Computed values

a-In–Ga–Zn–O with cation ratio In:Ga:Zn = 3:1:1, O atom (neighbours Ga at 1.87 Å (which has 4 O), Zn at 1.99 Å (4 O), In at 2.14 Å (6 O), In at 2.54 Å (6 O)), sample 3, generated by quenching, no defect introduced, smeared by 1 eV, energy axis anchored to the peak position measured for ZnO | r2SCAN with a full core hole (remark: such values missed their lab check; a learned potential made the glass) | onset of the O K-edge absorption (where the cross-section reaches 0.25 Mb): 532.16 eV | centroid of the O K-edge absorption (over 528 to 548 eV): 538.63 eV | peak energy of the O K-edge absorption (1st of 3 peaks): 534.0 eV | peak energy of the O K-edge absorption (2nd of 3 peaks): 538.6 eV | peak energy of the O K-edge absorption (3rd of 3 peaks): 542.3 eV
H-terminated Si(100)-(2×1) (one H per dimer atom), C atom (in C4F5; bonded to 2 F and C; 2.6 Å above the adsorbate-free surface's top heavy atom) of reacted hexafluorobutadiene (split into C4F5 (on Si) and F (on Si)), adsorption density 0.85 nm⁻² | PBEsol ΔSCF on r2SCAN+rVV10 geometries (remark: not checked against measurements; other products may be lower; less sure, as electrons probably drifted into a level that the hole pulls down) | core-level C 1s binding-energy shift (relative to C bonded to 2 F and C in gaseous C4F6): -2.39 eV
CF3C(O)CHC(CF)O(ads) on Ru(0001) | r2SCAN+rVV10//rev-vdW-DF2 (remark: the same calculation in rev-vdW-DF2 missed its lab check) | formation energy (against H2O(g), CH4(g), HF(g) and H2(g)): 7.90 eV
amorphous InGaZnO4 (cooled at 3 K/ps), O atom (neighbours Ga at 1.79 Å (which has 3 O), In at 2.14 Å (5 O), In at 2.25 Å (6 O); 1.99 Å from the defect) at an O vacancy (charge +2; the missing O was bonded to 1 In and 2 Ga; nearest metals Ga at 2.2 Å, In at 2.5 Å, Ga at 2.7 Å, Ga at 3.2 Å and In at 3.7 Å) | r2SCAN meta-GGA (remark: not checked against measurements; a learned potential made the glass; includes a lasting rearrangement of the glass; without the cell's charged background, about 0.2 eV higher per unit of positive charge; with the core hole its sign may differ) | initial-state O 1s binding-energy shift (relative to its element's mean in the defect-free film): 0.45 eV | initial-state O 1s binding-energy shift (relative to the same atom without the defect): 1.02 eV
the first transition state in the aqueous cleavage of the Si-N bond of Si(OH)3-NH2 (a cluster model of silicon nitride) by acid hydrolysis with H3O⁺, 1 further explicit water, etchant at 1 mol/L, associative path; at this point: Si-O forms | B3LYP-D4/C-PCM | Si-N distance (bond to the leaving group): 1.863 Å | magnitude of the imaginary frequency: 91 cm-1 | Si-O distance (forming bond): 2.319 Å | angle between the forming bond and the bond to the leaving group: 177 degrees
monoclinic HfO2, complex formed by a F-for-O substitution and an O monovacancy, O sites with 3 Hf ligands, mean bond length 2.08 Å, and 3 Hf ligands, mean bond length 2.08 Å, net spin moment 1 μB when the charge is +2 and 0 μB when it is +1, metastable geometry at charge +1 | HISS (remark: the pair isn't bound at some charges; such values missed their lab check) | vertical emission energy if radiative (electron capture at charge +2): 0.92 eV | vertical photoionization energy (electron release from charge +1): 3.18 eV
amorphous carbon hydrogenated to 36 at.% H (model composition C96H54), reaction C=C + H2O → C(OH)-CH of one molecule with one C=C bond, at one 1.37 Å bond picked for a low product, with the attacked C bonded to 1 H and 2 C, and the double bond's other C to 3 C at angles of 108° and 127° to the bond, at the transition state | r2SCAN+rVV10 (remark: the glass is a bond-switching model) | Bader charge of the attacked C: 0.27 e | Bader charge of the double bond's other C: -0.21 e | Bader charge of the molecule's O: -1.14 e | Bader charge of the transferred H: 0.59 e
bare Ir(111) slab, N atom (in C2H6N; bonded to 2 C, and to 2 Ir of the surface) of the adsorbed product of the step Hf(NMe2)4 → Hf(NMe2)3* + NMe2*, adsorption density 0.98 nm⁻² | PBEsol ΔSCF on r2SCAN+rVV10 geometries (remark: not checked against measurements; the product may have lower forms) | core-level N 1s binding-energy shift (relative to N bonded to 2 C and Hf in gaseous Hf(NMe2)4, after adding the adsorbate-free surface's work function): 1.43 eV
hydrolysis of the Sn–O bond in the SnO2 cluster model Sn(OH)3-OSn(OH)3 by H2O in aqueous solution, extra explicit H2O: 4, medium: pure water, reaction: hydrolysis | LC-ωPBE-D3(BJ)/SMD//B3LYP-D4 (remark: this method missed its lab check; includes the metal's uptake of water; the metal may hold too few waters; forms with a further bridge, which can be much lower, were left out) | Gibbs energy of the reactant complex relative to the separated reactants (25 °C): -70.5 kJ/mol | Gibbs energy of the transition state relative to the separated reactants (Sn-O breaks, 25 °C): -25.1 kJ/mol | Gibbs energy of the product complex relative to the separated reactants (25 °C): -46.8 kJ/mol
gas-phase reaction BiCl3 + HF → BiFCl2 + HCl | transition-state theory on r2SCAN-D4//PBE0-D3(BJ) (remark: not checked against measurements; the saddle lies below the separated products; the barrier from the reactants' complex may be much higher) | log10 of the rate per molecule in s⁻¹ under 100 Pa of the co-reactant (200 °C): 0.8 | log10 of the rate per molecule in s⁻¹ under 100 Pa of the co-reactant (300 °C): 1.2 | log10 of the rate per molecule in s⁻¹ under 100 Pa of the co-reactant (400 °C): 1.5
monoclinic Ga2O3, F-for-O substitution, RTA at 300 K, 1×10²⁰ cm⁻³ defects in the +1 charge state, three-coordinate oxygen site bonded to two octahedral gallium atoms, without scattering by free carriers | PBEsol (partly with r2SCAN force constants) + T-matrix and Boltzmann transport (remark: the same calculation in r2SCAN missed its lab check on dopants that give free carriers; the defect's scattering is probably a little low) | phonon frequency (below which 50% of the heat is carried): 2.1 THz | phonon mean free path (below which 50% of the heat is carried): 78 nm
gaseous SnCl4(py), name: tetrachloro(pyridine)tin | ωB97M-V//ωB97X-D3(BJ) (remark: DFT may falsely share the charge between the ion's pieces) | change in the cation's energy on relaxing from the neutral's geometry (the cation is in loosely held pieces): -1.12 eV
gaseous W(CO)(NH3)⁻, quartet, anion of: ammine(carbonyl)tungsten | ωB97X-D3(BJ) | W-C distance: 1.944 Å | W-N distance: 2.276 Å | C-W-N angle: 179 degrees
one Ti atom on free-standing monolayer 1H-MoS2 with two neighbouring empty S columns, where it lands | r2SCAN+rVV10 | Bader charge of Ti: 1.19 e | Hirshfeld moment of Ti: 0.00 μB | net spin moment: 0 μB | shortest Ti-S distance: 2.48 Å | shortest Ti-Mo distance: 2.51 Å
Al at the Σ3 (111)[1-10] symmetric tilt grain boundary in bcc Mo, 1.45 solute atoms per nm² | r2SCAN meta-GGA (remark: this method missed its lab check) | segregation energy from its most stable site in bulk Mo (negative if bound) (most stable site): -0.24 eV
ZrO2 (polar orthorhombic Pca2₁) doped with Ca on 3.12% of the cation sublattice and charge-balanced by vacancies on 1.56% of O sites, (001)-oriented film at +3% biaxial strain, single Zr31CaO63 special quasirandom structure, lowest unconstrained polarization-switching path found for 32 formula units | DFT-LDA (remark: not checked against measurements; the path passes a structure below both polar states; its saddle is one of uniform reversal) | switching barrier: 13.1 meV per formula unit
a-In–Ga–Zn–O with cation ratio In:Ga:Zn = 4:1:1, O atom (neighbours Ga at 1.80 Å (which has 4 O), Ga at 1.92 Å (5 O), In at 2.11 Å (5 O); 3.92 Å from the defect) at interstitial H (charge -1; as H on metal; nearest metals In at 1.8 Å, Zn at 2.1 Å, In at 2.6 Å, Zn at 2.8 Å and In at 3.0 Å) | r2SCAN ΔSCF (remark: not checked against measurements; a learned potential made the glass; usually not the lowest form at this charge; without the cell's charged background, about 0.2 eV higher per unit of positive charge) | core-level O 1s binding-energy shift (relative to its element's mean in the defect-free film): 0.05 eV
isolated neutral Te–Os atom pair, energies in the center-of-mass system, collision at zero impact parameter, lowest state found | scalar-relativistic MP2 (remark: not checked against measurements) | distance of closest approach (at 300 eV): 1.008 Å
gaseous SnH2(PH3) | PBE0-D3(BJ) | dipole moment: 3.35 D | HOMO energy: -6.01 eV | theoretical HOMO-LUMO gap: 4.84 eV | zero-point energy: 100.0 kJ/mol | standard entropy at 298 K: 316 J/(mol K) | harmonic wavenumber of the strongest infrared band: 1692 cm-1
the reaction N2* → 2 N* on Si-terminated ZrSi2(021) (axes c < a < b) | harmonic transition-state theory on rev-vdW-DF2 (remark: this method missed its lab check on barriers) | log10 of the forward rate constant in s⁻¹ (200 °C): 1.8 | log10 of the forward rate constant in s⁻¹ (300 °C): 3.5 | log10 of the forward rate constant in s⁻¹ (400 °C): 4.6 | log10 of the backward rate constant in s⁻¹ (300 °C, per site at unit coverages): -13.7 | log10 of the reaction probability per collision from the gas (300 °C): -8.9
amorphous SiO2 with 4.1×10¹⁴ OH/cm², tricarbonyl(1,3-cyclohexadiene)ruthenium adsorbed on a full inhibitor layer of butylphosphonic acid (bound by BuPO3H2 + OH* → PC4H10O3* + H2O; 3.4 per nm²), less one molecule per cell,, lateral cell area 1.45 nm², under 10 Pa of gas | transition-state theory on HSE06-D3(BJ)//r2SCAN+rVV10 (remark: not checked against measurements; one patch of a glass that a learned potential made; the slab has a lower form; with estimated vibrations) | log10 of the equilibrium fractional coverage by the intact molecule, ignoring reactions (250 °C): -6.7
a-In–Ga–Zn–O with cation ratio In:Ga:Zn = 1:3:2, Zn atom (neighbours O at 1.97, 1.97, 2.01 and 2.04 Å; nearest metal Zn at 3.02 Å; 2.65 Å from the defect) at an O vacancy (charge +2; the missing O was bonded to 1 In, 1 Ga and 1 Zn; nearest metals In at 2.2 Å, Ga at 2.5 Å, Zn at 2.7 Å, Zn at 3.0 Å and Ga at 3.8 Å) | HSE06 ΔSCF on r2SCAN geometries (remark: not checked against measurements; a learned potential made the glass; includes a lasting rearrangement of the glass; without the cell's charged background, about 0.2 eV higher per unit of positive charge) | core-level Zn 2p binding-energy shift (relative to its element's mean in the defect-free film): -0.57 eV
amorphous SiO2 with one OH group to six Si (modelled as Si36O75H6), reaction Si-OH + HCl → Si-Cl + H2O of one molecule with one Si-OH bond, at one 1.62 Å bond picked for a low transition state, with the attacked Si bonded to 4 O, and the leaving O to 1 H and 1 Si at an angle of 118° to the bond | r2SCAN+rVV10 (remark: this method missed its lab check on reaction energies; the glass is a bond-switching model) | free energy of reaction (each gas at 1 bar, with the by-product removed to the gas, 25 °C): 0.19 eV | free energy of reaction (each gas at 1 bar, with the by-product removed to the gas, 400 °C): 0.16 eV | free energy of reaction (each gas at 1 bar, with the by-product removed to the gas, 900 °C): 0.15 eV
precursor complex in the gas-phase ligand metathesis of Rh(CH2CHCH2)(CO)2 with Si2H6 giving RhH(CO)2 and CH2CHCH2SiH2SiH3, multiplicity = 1 | ωB97M-V//ωB97X-D3(BJ) (remark: not checked against measurements) | enthalpy at 298 K relative to the separated reactants: -58.3 kJ/mol
a-In–Ga–Zn–O with cation ratio In:Ga:Zn = 2:1:2, Zn atom (bonded to 4 O; 3.11 Å from the defect) at interstitial H (charge +1; as a hydroxyl; nearest metals In at 2.5 Å, Zn at 2.7 Å, In at 2.8 Å, Ga at 2.9 Å and In at 3.1 Å) | HSE06 on r2SCAN geometries (remark: such values missed their lab check; a learned potential made the glass) | quadrupole coupling C_Q of ⁶⁷Zn: -10.2 MHz
an O vacancy near the interface of Al2O3 on 4H-SiC(0001), 0.8 Å into the amorphous Al2O3 from interface 1, the Si face, (0001), of 4H-SiC against Al2O3, at a site bonded to 1 Al + 1 Si | HSE06 hybrid DFT (remark: one site in one model; includes a wider rearrangement of the stack; a lower structure may be missing; this method missed its lab check; includes rebonding) | mass-weighted displacement ΔQ between the charge states (+2/0): 14.5 amu^½ Å
diamond (C), interstitial P | r2SCAN meta-GGA | Bader charge of the P atom (defect charge +1): 3.30 e | Bader charge of the P atom (defect charge 0): 3.38 e | Bader charge of the P atom (defect charge -1): 3.44 e
a-Si4O5N2, one HCl molecule, most stable location in one simulation box, center-to-nearest-atom distance in undisturbed glass: 2.72 Å, shortest contact: H···O 2.23 Å | r2SCAN+rVV10 (remark: not checked against measurements; a learned potential made the glass; for the intact gas, which may also react with the glass) | solution energy (from the free gas, negative if bound): -0.20 eV | zero-point correction to the solution energy: 0.06 eV
Al0.67Sc0.33N (wurtzite), Zn content 2.08% and Ti content 2.08% of cation sites, fully relaxed, single Al30Sc16TiZnN48 SQS, single domain | HSE06 hybrid DFT (remark: the same calculation in r2SCAN+rVV10 missed its lab check) | piezoelectric constant d33: 25.2 pm/V | piezoelectric constant d31: -8.8 pm/V | piezoelectric constant d15: -2.2 pm/V | piezoelectric constant d33,f of a clamped film (along c): 13.36 pm/V
amorphous Si3N4 with 4.3 NH2 and 4.3 NH per nm², carrying the product of Mo(CO)6 → Mo(CO)5* + CO, reaction Mo(CO)5* + H2 → Mo(CO)4(H2)* + CO, lateral cell area 1.16 nm², under 10 Pa of gas | transition-state theory on r2SCAN+rVV10 (remark: not checked against measurements; its edge-sharing tetrahedra may be unusually reactive; one patch of a glass that a learned potential made; the ligand could probably leave far faster unaided; the slab has a lower form) | log10 of the prefactor of the reaction from the adsorbed state in s⁻¹ (250 °C): 13.9 | log10 of the rate constant of the reaction from the adsorbed state in s⁻¹ (250 °C): 0.3
isolated neutral Rb–Au atom pair, lowest-energy electronic solution found | scalar-relativistic r2SCAN | highest occupied orbital energy (0.8 Å apart): -2.68 eV | highest occupied orbital energy (0.9 Å apart): -3.04 eV | highest occupied orbital energy (1 Å apart): -3.20 eV | highest occupied orbital energy (1.1 Å apart): -3.27 eV | highest occupied orbital energy (1.2 Å apart): -3.28 eV | highest occupied orbital energy (1.3 Å apart): -3.27 eV
2H-MoS2 in P63/mmc, #194, Bi-for-Mo substitution | r2SCAN+rVV10 with HSE06 band edges (remark: spin-orbit coupling matters here, and is left out; a charge may not be stable; this method missed its lab check) | transition level above valence band (-1/-2): 1.18 eV | transition level below conduction band (-1/-2): 0.30 eV | transition level above valence band (-2/-3): 1.45 eV | transition level below conduction band (-2/-3): 0.03 eV